{"compound": "cubic IrNiScY", "space_group": "F-43m", "method": "SCAN", "remark": "doubtful: it includes the strain energy of another functional's geometry", "ΔH_f [eV/atom]": -0.77}
{"compound": "monoclinic Pt3S5Te", "space_group": "Cm", "method": "vdW-DF-C09", "ΔH_f [eV/atom]": -0.49}
{"compound": "orthorhombic PtSeTe", "space_group": "Pmn21", "method": "DFT (LDA)", "ΔH_f [eV/atom]": -0.25}
{"compound": "LaCu2GaGe", "space_group": "I4mm", "method": "DFT-PBEsol", "ΔH_f [eV/atom]": -0.54}
{"compound": "tetragonal Ag3BaGa", "space_group": "I4mm", "method": "DFT-PBEsol", "ΔH_f [eV/atom]": -0.22}
{"compound": "hexagonal Au3Cu2In", "space_group": "P-6m2", "method": "DFT (LDA)", "ΔH_f [eV/atom]": 0.08}
{"compound": "rhombohedral Ga2In2N3Sb", "space_group": "R3m", "method": "PET-OMAD-S (machine-learned potential)", "ΔH_f [eV/atom]": 0.05}
{"compound": "cubic Cs2H6IrRb", "space_group": "Fm-3m", "method": "r²SCAN+D3(BJ)-ATM", "ΔH_f [eV/atom]": -0.47}
{"compound": "tetragonal Cu3Sc2Zr", "space_group": "P4/mmm", "method": "DFT (LDA)", "ΔH_f [eV/atom]": -0.21}
{"compound": "RuAl", "space_group": "P4/mmm", "method": "MS0", "ΔH_f [eV/atom]": -0.75, "measured": "RuAl (Pm-3m): formation enthalpy = -120 kJ/mol"}
{"compound": "Lu4NbV3Si4", "space_group": "I-42m", "method": "BEEF-vdW", "ΔH_f [eV/atom]": -0.57}
{"compound": "MgMn4Sn", "space_group": "F-43m", "method": "DFT-PBEsol", "ΔH_f [eV/atom]": 0.18}